First-principles data

Q: What does r²SCAN+rVV10 give for the removal of one surface atom as H2O(g) on initially clean rutile GeO₂(110) with 3.7 adsorbed HCl molecules per nm² (1.07 nm² cell) (remark: not checked against measurements; an upper bound; sensitive to the slab's thickness)?
A: The lowest removal energy found among the sites, with any ligands supplied by the surface is 3.49 eV.